compound & system & theory & restoring force on CuBr at 160.56 fs [eV/Å] & restoring force on CuBr at 195.42 fs [eV/Å] & restoring force on CuBr at 228.86 fs [eV/Å] & restoring force on CuBr at 269.75 fs [eV/Å] & restoring force on CuBr at 311.6 fs [eV/Å] & restoring force on CuBr at 371.39 fs [eV/Å] \\
\hline
clean Cu(111) surface after addition of 6.1 Br/nm² & recoil ejection of CuBr from the surface, outward normal recoil on the CuBr moiety as a whole, bridging ligands shared with neighbours included, surface coordination 9 Cu-Cu/2 Br-Cu, Cu 2.03 Å down from the highest atom, 0.66 nm² surface cell, 0 K, 6.232 eV, one trajectory & r2SCAN molecular dynamics & 0.62 & 0.59 & 0.59 & 0.84 & 0.56 & 0.13 \\